Computed values

## BiAlNi2(100) (space group Pmn21, No. 31), slab thickness = 5.9 Å
PET-OMat-S (machine-learned potential) results
surface energy σ: 1.03 J/m^2

## anatase titania(110) (space group I41/amd, No. 141), slab thickness = 5.4 Å
rigid-ion Morse (force field) results
surface energy σ: 1.98 J/m^2
measured: TiO2 (anatase, I41/amd): mean surface energy = 0.7 J/m²

## TaSi (space group P63/mmc), (0001) surface, 14.8 Å film
PBE results
remark: doubtful: it includes the strain energy of another functional's geometry
surface energy σ: 1.25 J/m^2

## Pt2Mo-type Ni2V(001) (space group Immm, No. 71), slab thickness = 11.3 Å
PW91 results
remark: doubtful: it includes the strain energy of another functional's geometry
surface energy σ: 2.63 J/m^2

## AlGaNAs(11-20) (space group P3m1, No. 156), slab thickness = 5.4 Å
PBEsol results
remark: doubtful: it includes the strain energy of another functional's geometry
surface energy σ: 0.49 J/m^2

## TiTaC2 (space group R-3m), (11-20) surface, 6.2 Å film
PET-OMAD-S (machine-learned potential) results
surface energy σ: 3.84 J/m^2

## C2Si(11-20) (space group P3m1, No. 156), slab thickness = 7.4 Å
PW91 results
remark: doubtful: it includes the strain energy of another functional's geometry
surface energy σ: 2.15 J/m^2

## CrW2HfN2(110) (space group P4mm, No. 99), slab thickness = 6.4 Å
PET-OMat-S (machine-learned potential) results
surface energy σ: 1.75 J/m^2

## CoMn(11-20) (space group P-6m2, No. 187), slab thickness = 8.5 Å
WC results
remark: doubtful: it includes the strain energy of another functional's geometry
surface energy σ: 4.17 J/m^2

## δ-titanium dihydride(111), slab thickness = 12.8 Å
r2SCAN results
remark: doubtful: it includes the strain energy of another functional's geometry
surface energy σ: 1.38 J/m^2

## ferroelectric orthorhombic hafnium dioxide(100), slab thickness = 7.8 Å
PBEsol results
surface energy σ: 1.59 J/m^2

## stishovite (SiO2) (space group P42/mnm), (100) surface, 18.9 Å film
AM05 results
remark: doubtful: it includes the strain energy of another functional's geometry
surface energy σ: 1.39 J/m^2
measured: SiO2 (phase not stated): mean surface energy = 0.287 J/m²

## iron diselenide(001) (space group Pa-3, No. 205), slab thickness = 11.4 Å
PET-OMat-S (machine-learned potential) results
surface energy σ: 0.78 J/m^2

## NiCo2Fe3(010) (space group Cmmm, No. 65), slab thickness = 5.8 Å
PET-OMat-S (machine-learned potential) results
surface energy σ: 2.38 J/m^2

## corundum-type Ti2O3 (space group R-3c), (0001) surface, 4.7 Å film
LDA results
remark: doubtful: it includes the strain energy of another functional's geometry
surface energy σ: 1.52 J/m^2

## MoW2Si6(001) (space group C222, No. 21), slab thickness = 13.2 Å
r²SCAN+rVV10 results
surface energy σ: 2.38 J/m^2